Computed values

| Formula | System | Method | Remark | Result |
|---|---|---|---|---|
| 2H-AlN | complex formed by boron at the aluminum position and zirconium at the aluminum position, charge 0, spin 1/2, about C1 symmetry, nucleus: N with 4 Al at 1.90 to 1.92 Å, 3.5 Å from the atom with the most spin | r2SCAN on HSE06 geometries | in a test radical the isotropic part was over 25% off the all-electron value | ¹⁴N isotropic hyperfine coupling constant 8.74 MHz; ¹⁴N anisotropic hyperfine constant b (A∥ = a + 2b) 0.64 MHz |
| hexagonal GaN | complex formed by germanium at the gallium position and lithium at the gallium position, charge 0, spin 1/2, about Cs symmetry, nucleus: N with 3 Ga at 1.94 Å, with the most spin | DD-PBE0 on HSE06 geometries | - | ¹⁴N isotropic hyperfine coupling constant 26.0 MHz; ¹⁴N anisotropic hyperfine constant b (A∥ = a + 2b) 35.4 MHz; ¹⁴N nuclear quadrupole coupling constant 4.14 MHz; ∫(ρ↑ − ρ↓) dV over the atom's Voronoi cell 0.758 electrons |